Simulation summary

1. triclinic Fe4Pt4Ni5 (P-1), neutral vacant iron site, periodic cell with 26 atoms: r2SCAN density of states within about 0.4 eV of the Fermi energy 0.617 states/eV per atom, spin polarization near E_F -55.44 %, total magnetization of the cell 32.93 μB, largest atomic spin magnetic moment 3.344 μB
2. (001) tetragonal RhPt2 surface (I41/amd), 17.4 Å slab: HISS computed bandgap 0.0 eV
3. trigonal Mg2MnI6 (P-31m): LDA largest atomic spin magnetic moment 4.736 μB
4. tetragonal TlCuF3 (I4/mcm), neutral vacant fluorine site (2-fold site), periodic cell with 30 atoms: optB88-vdW density of states within about 0.4 eV of the Fermi energy 0.296 states/eV per atom
5. tetragonal ordered W0.6Mo0.4Si2 (I4/mmm), antimony substitutional on silicon (site 2 of 5), 5% Sb doping: r2SCAN unit-cell edge length a 3.233 Å, cell parameter along the c axis 39.42 Å, average of the 10 shortest interatomic distances from the doping site 2.716 Å, ΔV_atom/V_atom 2.495 %
6. orthorhombic Ni3Fe5 (Cmmm): PET-OMat-S (machine-learned potential) θ_D from elastic constants 364.1 K
7. (110) orthorhombic ordered Cd0.5Zn0.5O surface (Cmc21), 9.1 Å slab: r2SCAN (remark: doubtful: the cells may differ in a second way, such as a distortion that only some of them made, so their differences needn't come from the stated change) ionization energy 5.8 eV
8. EuHg3, film with its surfaces parallel to the (0001) planes, ca. 8 Å thick: PBEsol+SOC (remark: not the ground state) work function φ 3.8 eV